DFT results

WSeS (Pnnm) was studied in DFT-r2SCAN, where its density equals 7.98 g/cm³, its E_compound − E_competing phases equals -1 meV/atom and its energy of cohesion equals 5.24 eV atom⁻¹.
Ag₃F₂ (C2/m) was studied in r2SCAN+rVV10, where its density equals 7.65 g/cm³, its E_compound − E_competing phases equals 21 meV/atom and its energy of cohesion equals 3.22 eV atom⁻¹.
Within DFT-r2SCAN, Cu₉Mg₂InSn₄Te₁₆ (P-4) is found to have a density of 5.71 g/cm³, an E_compound − E_competing phases of 24 meV/atom, an energy of cohesion of 3.11 eV atom⁻¹ and an electronic density of states at the Fermi level N(E_F) of 0.07 per eV per atom.
Within DFT-r2SCAN, Co5Rh16Ge7 (P4/mmm) is found to have a density of 10.27 g/cm³, an E_compound − E_competing phases of 53 meV/atom, an energy of cohesion of 5.23 eV atom⁻¹ and an electronic density of states at the Fermi level N(E_F) of 0.40 per eV per atom.
La₂AsF₂ (P-3m1) was studied in DFT-r2SCAN, where its density equals 5.98 g/cm³, its E_compound − E_competing phases equals 47 meV/atom, its energy of cohesion equals 5.59 eV atom⁻¹ and its electronic density of states at the Fermi level N(E_F) equals 0.55 per eV per atom.
Within DFT-r2SCAN, Na₂Mg₂NiGa₄Al₁₈Ti₂O₄₁ (R3m) is found to have a density of 3.96 g/cm³, an E_compound − E_competing phases of 23 meV/atom and an energy of cohesion of 6.03 eV atom⁻¹.
CsCl-type RuAl was studied in DFT-PBEsol, where its density equals 8.07 g/cm³, its E_compound − E_competing phases equals -68 meV/atom and its electronic density of states at the Fermi level N(E_F) equals 0.79 per eV per atom. In the lab, it shows a density of 7.87 g/cm³ (CsCl type (B2), theoretical density).
Within DFT-r2SCAN, Zr₃C₂Bi₂ (R-3m) is found to have a density of 8.34 g/cm³, an E_compound − E_competing phases of -32 meV/atom, an energy of cohesion of 6.04 eV atom⁻¹ and an electronic density of states at the Fermi level N(E_F) of 0.22 per eV per atom.
Zn₁₈InZr₂₀N₄₀ (P1) was studied in DFT-r2SCAN, where its density equals 6.17 g/cm³, its E_compound − E_competing phases equals 41 meV/atom, its energy of cohesion equals 5.32 eV atom⁻¹ and its electronic density of states at the Fermi level N(E_F) equals 0.14 per eV per atom.
lammerite (Cu₃(AsO₄)₂) was studied in DFT-r2SCAN, where its density equals 5.24 g/cm³, its E_compound − E_competing phases equals -18 meV/atom and its energy of cohesion equals 4.17 eV atom⁻¹. In the lab, Cu3(AsO4)2 (P21/c) shows a density of 5.16 g/cm³ (monoclinic).
Within DFT-r2SCAN, La₅InN₄ (P6₃/mmc) is found to have a density of 6.78 g/cm³, an E_compound − E_competing phases of 26 meV/atom, an energy of cohesion of 5.46 eV atom⁻¹ and an electronic density of states at the Fermi level N(E_F) of 0.26 per eV per atom.
Within r2SCAN+U, Al3WMo4O20 (P-1) is found to have a density of 4.11 g/cm³ and an E_compound − E_competing phases of 140 meV/atom.
Within DFT-r2SCAN, LiFe4B4 (P42/n) is found to have a density of 5.06 g/cm³, an E_compound − E_competing phases of 134 meV/atom, an energy of cohesion of 5.12 eV atom⁻¹ and an electronic density of states at the Fermi level N(E_F) of 0.44 per eV per atom.
Within DFT-r2SCAN, BiSbSiO₆ (P312) is found to have a density of 6.90 g/cm³, an E_compound − E_competing phases of 78 meV/atom and an energy of cohesion of 4.89 eV atom⁻¹.
Within DFT-r2SCAN, Mg3B2N4 (Ccce) is found to have a density of 1.93 g/cm³, an E_compound − E_competing phases of 44 meV/atom and an energy of cohesion of 5.16 eV atom⁻¹.
Ni₈Cu₃Ga₄Sn₂Ge₂ (R-3m) was studied in DFT-r2SCAN, where its density equals 8.63 g/cm³, its E_compound − E_competing phases equals 40 meV/atom, its energy of cohesion equals 4.16 eV atom⁻¹ and its electronic density of states at the Fermi level N(E_F) equals 0.37 per eV per atom.
Within DFT-r2SCAN, Tl₂Co₅O₁₀ (P-1) is found to have a density of 6.56 g/cm³, an E_compound − E_competing phases of 16 meV/atom and an energy of cohesion of 4.47 eV atom⁻¹.
Within r2SCAN+rVV10, MgSi₃₀As₃₄ (C2/m) is found to have a density of 3.86 g/cm³, an E_compound − E_competing phases of 39 meV/atom and an energy of cohesion of 3.94 eV atom⁻¹.
Within DFT-r2SCAN, CsLu3Zr2N6 (P-3m1) is found to have a density of 8.84 g/cm³, an E_compound − E_competing phases of -3 meV/atom and an energy of cohesion of 6.24 eV atom⁻¹.
AgIrO₃ (Pmma) was studied in DFT-r2SCAN, where its density equals 9.50 g/cm³, its energy of cohesion equals 4.30 eV atom⁻¹ and its electronic density of states at the Fermi level N(E_F) equals 0.533 per eV per atom.
Within DFT-r2SCAN, Bi₈Cu₇S₁₅ (Pm) is found to have a density of 6.14 g/cm³, an E_compound − E_competing phases of 67 meV/atom, an energy of cohesion of 3.29 eV atom⁻¹ and an electronic density of states at the Fermi level N(E_F) of 0.14 per eV per atom.
Within DFT-r2SCAN, Ca4Ga7AlO16 (Pm) is found to have a density of 5.44 g/cm³, an E_compound − E_competing phases of 12 meV/atom and an energy of cohesion of 5.31 eV atom⁻¹.
Within r2SCAN+rVV10, ordered Ga₀.₅Al₀.₅Te (Cm) (ISPIN = 1) is found to have a density of 4.66 g/cm³ and an energy of cohesion of 3.37 eV atom⁻¹.
Within DFT-r2SCAN, KHf₂S₄ (P2₁/m) is found to have a density of 4.91 g/cm³, an energy of cohesion of 5.46 eV atom⁻¹ and an electronic density of states at the Fermi level N(E_F) of 0.318 per eV per atom.
Within DFT-r2SCAN, Ag15Hg2Al15O32 (R-3m) is found to have a density of 6.74 g/cm³, an E_compound − E_competing phases of 43 meV/atom and an energy of cohesion of 4.97 eV atom⁻¹.
Within r2SCAN+rVV10, OsIr₂ (Immm) is found to have a density of 22.70 g/cm³, an E_compound − E_competing phases of 1 meV/atom, an energy of cohesion of 7.93 eV atom⁻¹ and an electronic density of states at the Fermi level N(E_F) of 0.68 per eV per atom.
Within DFT-r2SCAN, ordered Sr₀.₂₅Ca₀.₇₅HfO₃ (R3) is found to have a density of 7.01 g/cm³, an E_compound − E_competing phases of 21 meV/atom and an energy of cohesion of 7.01 eV atom⁻¹.
Ni2SiP (Pnma) (no spin) was studied in DFT-r2SCAN, where its density equals 5.93 g/cm³, its energy of cohesion equals 4.74 eV atom⁻¹ and its electronic density of states at the Fermi level N(E_F) equals 0.498 per eV per atom.
Within DFT-r2SCAN, In₃Ga₄Al₅As₁₂ (I-4) is found to have a density of 4.76 g/cm³, an E_compound − E_competing phases of 10 meV/atom and an energy of cohesion of 3.45 eV atom⁻¹.
Within DFT-r2SCAN, Mg₆Zn₁₁As₂Te₁₄ (Fmm2) is found to have a density of 4.84 g/cm³, an E_compound − E_competing phases of 45 meV/atom and an energy of cohesion of 2.59 eV atom⁻¹.
Within DFT-r2SCAN, AlMoO₄ (C2/m) is found to have a density of 5.26 g/cm³, an E_compound − E_competing phases of 1 meV/atom and an energy of cohesion of 6.04 eV atom⁻¹.
Within DFT-r2SCAN, SrZr₃C₂N₂ (R-3m) is found to have a density of 6.21 g/cm³, an E_compound − E_competing phases of 47 meV/atom, an energy of cohesion of 6.72 eV atom⁻¹ and an electronic density of states at the Fermi level N(E_F) of 0.10 per eV per atom.